Within r2SCAN meta-GGA, Hf5VN6 in C2/m is found to have a magnitude of m_s(V) with SOC of 1.77 μ_B. Fe3O2F4 in C2 was studied in r2SCAN+U, where its C46 equals 10.1 GPa. Within r2SCAN meta-GGA, BaMg3Pd in Pm-3m is found to have a plasma energy ħω_p of 3.65 eV, a v_F,rms of 4.97 ×10⁵ m/s, a resistivity–mean free path product (ρλ) of 20.6 ×10⁻¹⁶ Ω m² and a degree of transport spin polarisation of 18 %. Within r2SCAN+U, PbNp(PO4)2 in R-3 is found to have a mean Bader charge on lead atoms of 1.56 e, a mean Bader charge on neptunium atoms of 2.72 e, a mean Bader charge on phosphorus atoms of 3.86 e and a mean Bader charge on oxygen atoms of -1.50 e. Within r2SCAN meta-GGA, La3RuAl3Si2 in P-62m is found to have a mean Bader charge on lanthanum atoms of 1.34 e, a mean Bader charge on ruthenium atoms of -2.55 e, a mean Bader charge on aluminum atoms of 0.73 e and a mean Bader charge on silicon atoms of -1.82 e. Within r2SCAN meta-GGA, Mg3CuAu12 in P4/mmm is found to have a worst-axis ρ_0λ of 10.9 ×10⁻¹⁶ Ω m². SnCN2 in P63/mmc was studied in HSE06 hybrid DFT, where its computed minimum direct band gap equals 2.20 eV, its computed E_g^SOC equals 0.39 eV and its computed lowest direct bandgap including spin-orbit interaction equals 2.06 eV. Ti5Cr in Cmmm was studied in r2SCAN meta-GGA, where its C44 equals 49.1 GPa, its C55 equals 48.7 GPa and its C66 equals 24.2 GPa.